W in Im-3m, in biaxial tension in (100), equal strains in the plane, free along its normal | r²SCAN | in-plane normal stress along [010] at maximum stress (tension positive): 35.8 GPa | normal stress σ acting in the plane at 90° to [010], at the highest point of the stress-strain curve (σ > 0 in tension): 35.8 GPa | shortest interatomic distance d(W–W) at the highest stress for pairs that were neighbours before straining: 2.85 Å | length of the longest original W–W bond at the stress maximum: 3.45 Å
cubic carbon in Fd-3m, stretched equally in all directions within (111), thickness unconstrained | r²SCAN | in-plane normal stress along [1-10] at maximum stress (tension positive): 98.4 GPa | normal stress σ acting in the plane at 90° to [1-10], at the highest point of the stress-strain curve (σ > 0 in tension): 98.4 GPa | shortest interatomic distance d(C–C) at the highest stress for pairs that were neighbours before straining: 1.5 Å | length of the longest original C–C bond at the stress maximum: 1.82 Å
tetragonal molybdenum disilicide in I4/mmm, C11b, uniaxial strain ⊥ (100), transverse lattice vectors fixed | r²SCAN (remark: past the first instability in r2SCAN) | in-plane normal stress along [010] at maximum stress (tension positive): 12.8 GPa | normal stress σ acting in the plane at 90° to [010], at the highest point of the stress-strain curve (σ > 0 in tension): 10.9 GPa | shortest interatomic distance d(Si–Si) at the highest stress for pairs that were neighbours before straining: 2.52 Å | length of the longest original Si–Si bond at the stress maximum: 2.87 Å | min. Mo-Si distance at max. stress (neighbors defined at zero strain): 2.65 Å | max. Mo-Si interatomic distance at max. stress (zero-strain neighbor list): 2.81 Å
cubic cobalt disilicide in Fm-3m, fluorite structure, equibiaxial tensile strain in the (100) plane, relaxed along the plane normal | r²SCAN (remark: past the first instability in r2SCAN) | in-plane normal stress along [010] at maximum stress (tension positive): 32.4 GPa | normal stress σ acting in the plane at 90° to [010], at the highest point of the stress-strain curve (σ > 0 in tension): 32.4 GPa | shortest interatomic distance d(Si–Si) at the highest stress for pairs that were neighbours before straining: 2.35 Å | length of the longest original Si–Si bond at the stress maximum: 3.29 Å | min. Co-Si distance at max. stress (neighbors defined at zero strain): 2.61 Å | max. Co-Si interatomic distance at max. stress (zero-strain neighbor list): 2.61 Å
cubic silicon in Fd-3m, one-dimensional strain normal to (100), laterally clamped | r²SCAN | in-plane normal stress along [010] at maximum stress (tension positive): 4.66 GPa | normal stress σ acting in the plane at 90° to [010], at the highest point of the stress-strain curve (σ > 0 in tension): 4.66 GPa | shortest interatomic distance d(Si–Si) at the highest stress for pairs that were neighbours before straining: 2.61 Å | length of the longest original Si–Si bond at the stress maximum: 2.61 Å
cubic ruthenium aluminide in Pm-3m, one-dimensional strain normal to (100), laterally clamped | r²SCAN (remark: run without spin, though a magnetic state lies lower at the highest stress; past the first instability in r2SCAN) | in-plane normal stress along [010] at maximum stress (tension positive): 21.7 GPa | normal stress σ acting in the plane at 90° to [010], at the highest point of the stress-strain curve (σ > 0 in tension): 21.7 GPa | shortest interatomic distance d(Ru–Ru) at the highest stress for pairs that were neighbours before straining: 2.98 Å | length of the longest original Ru–Ru bond at the stress maximum: 3.70 Å | shortest interatomic distance d(Al–Al) at the highest stress for pairs that were neighbours before straining: 2.98 Å | length of the longest original Al–Al bond at the stress maximum: 3.70 Å